First-principles data

formula & space group & method & remark & calculated bandgap energy [eV] & measured \\
\hline
TlLiS$_{2}$ & I$\bar{4}$2d & HSE06 & - & 2.17 & - \\
Sc$_{6}$NiSe$_{5}$ & C2/m & HSE06 & - & 0.00 & - \\
NaAg2CuCl6 & P1 & HSE06 & - & 0.96 & - \\
MnNiP$_{2}$O$_{7}$ & C2 & HSE06 & - & 4.78 & - \\
AgVTe4 & C2/m & HSE06 & - & 0.00 & - \\
HgMg$_{2}$Rb$_{3}$Cl$_{9}$ & P$\bar{3}$m1 & HSE06 & - & 3.52 & - \\
Ti3P-type Nb$_{3}$Si & - & r2SCAN & - & 0.00 & band gap = 0 eV (Ti3P type, a metal, no gap) \\
Na2CoSi4O10 & P-1, #2 & HSE06 & - & 4.51 & - \\
DyLa$_{2}$Rb$_{3}$Se$_{6}$ & C2/m & HSE06 & 4f levels left out & 2.91 & - \\
double perovskite CrFeLa$_{2}$O$_{6}$ & P2$_{1}$/c & HSE06 & - & 3.19 & - \\
TaS$_{2}$ & Fmm2 & HSE06 & - & 0.00 & - \\
AlMn$_{3}$RbO$_{8}$ & Cm & HSE06 & - & 3.26 & - \\
Cu$_{2}$AcKH$_{6}$ & C2/c & HSE06 & - & 2.15 & - \\
CdS & R3m & HSE06 & - & 2.20 & CdS (wurtzite, P63mc): band gap = 2.5 eV (bulk) \\
CaLa2Mg & P4mm & r2SCAN & - & 0.00 & - \\
CaK$_{2}$I$_{2}$Br$_{2}$ & Immm & HSE06 & - & 4.09 & - \\
WCuBa$_{2}$O$_{6}$ & I4/mmm & r²SCAN+U & - & 2.06 & - \\
Ti3SbN & C2/m & r2SCAN & - & 0.00 & - \\
PtSr$_{2}$GeN & P2$_{1}$/m & HSE06 & - & 0.00 & - \\
CaCu2O2 & I41/amd & HSE06 & - & 2.75 & - \\
CdDyCsSe$_{3}$ & Cmcm & HSE06 & 4f levels left out & 3.12 & band gap = 2.51 eV (single crystal, (001) face) \\
MnCuSrTe$_{3}$ & Cmcm & HSE06 & - & 0.00 & - \\
LaCoNb2N4 & Cmcm & r2SCAN & - & 0.00 & - \\
SnZnO$_{2}$ & C2/m & HSE06 & - & 2.40 & - \\